| Compound | System | Theory | Remark | Reaction energy E_rxn, non-interacting separate adsorbates [eV] |
|---|---|---|---|---|
| N2H4* → 2 NH2* on Cl-precovered Rh(211) (5.6 Cl/nm²) | 1.07 nm² cell | r2SCAN+rVV10//rev-vdW-DF2 | not checked against measurements; the slab's lower magnetic state isn't used | -1.13 |